First-principles data

gaseous ClF5 (name: chlorine pentafluoride) was studied in ωB97M-V//ωB97X-D3(BJ), where its F 2p component of the MO emptied upon vertical ionization equals 69 %, its Cl 3p component of the MO emptied upon vertical ionization equals 15 %, its Cl 3s component of the MO emptied upon vertical ionization equals 12 % and its √⟨r²⟩ of the orbital emptied upon vertical ionization equals 1.6 Å.
Within ωB97M-V//ωB97X-D3(BJ), gaseous SOF3 (name: trifluorooxosulfur) is found to have a F 2p component of the MO emptied upon vertical ionization of 40 %, a S 3s component of the MO emptied upon vertical ionization of 21 %, a S 3p component of the MO emptied upon vertical ionization of 20 %, an O 2p component of the MO emptied upon vertical ionization of 15 %, a hole-orbital weight outside the occupied free-atom shells (vertical ionization) of 4 % and a √⟨r²⟩ of the orbital emptied upon vertical ionization of 1.5 Å.